Simulation summary

We ran PBEsol on Hg_Al (next to 6 Al and 6 Ti) in r-TiAl₂ (1 in 16) and found that its DOS within ~0.4 eV of E_F is 0.467 states/eV per atom.
We ran LDA on Ba_Ca (18-fold site) in triclinic Ca₃Mg₇In₄ (#2) (1 in 6) (remark: doubtful: it includes the strain energy of another functional's geometry) and found that its substitutional energy is -0.04 eV.
We ran TASK on Nᵢ× in tetragonal YPdAs (#129) (24-atom cell) and found that its DOS within ~0.4 eV of E_F is 0.290 states/eV per atom.
We ran r2SCAN on orthorhombic ordered Ba₀.₅Sr₀.₅Au₂ (#71) and found that its cell parameter a is 4.759 Å, its lattice constant b is 8.133 Å, its c is 8.354 Å, its mass density is 10.40 g/cm³, its mean nearest-neighbour (NN) spacing is 2.974 Å and its smallest interatomic separation is 2.765 Å.
We ran r2SCAN+SOC on the tetragonal Ir₃ZnGa₂(110) surface (#123) (8.5 Å film) and found that its DOS within ~0.2 eV of E_F is 0.528 states/eV per atom.
We ran MACE-MPA-0 (machine-learned potential) on the orthorhombic HfZr₂N(100) surface (#71) (9.9 Å film) and found that its surface energy is 1.99 J m⁻².
When the rhombohedral MgLa₂HfO₆(112̄0) surface (#148) (11.4 Å film) is calculated with MS2 (remark: doubtful: it includes the strain energy of another functional's geometry), the surface energy is 1.15 J m⁻².
When a neutral C vacancy in Zr4InC2Se (P-6m2) (32-atom cell) is calculated with PBEsol, the DOS within ~0.4 eV of E_F is 0.377 states/eV per atom.
When rhombohedral Y₂Pt₆Si (#166) is calculated with PBEsol, the DOS within ~0.2 eV of E_F is 0.343 states/eV per atom, the G_H is 66.25 GPa, the VRH-averaged elastic modulus E is 178.2 GPa, the c11 is 299.9 GPa, the c12 is 125.8 GPa and the c13 is 150.1 GPa.
We ran optPBE-vdW on the monoclinic Pt₄NiCu₅(110) surface (#12) (10.9 Å film) and found that its DOS within ~0.2 eV of E_F is 0.864 states/eV per atom, its spin polarization around the Fermi energy is -19.22 % and its largest local magnetic moment (spin contribution) is 0.431 μB.
When a (101̄0) slab of Pd₆Sn₂Si (about 12 Å thick (on the ordered crystal's own axes), with Ni for the outermost Pd) is calculated with r2SCAN, the DOS within ~0.2 eV of E_F is 0.345 states/eV per atom.
As measured, BaH4O2Br2 (C2/c) has a formation enthalpy of -1366.1 kJ/mol (298 K). When BaH4O2Br2 (C2/c) is calculated with HSE06, the enthalpy of formation is -1.55 eV per atom.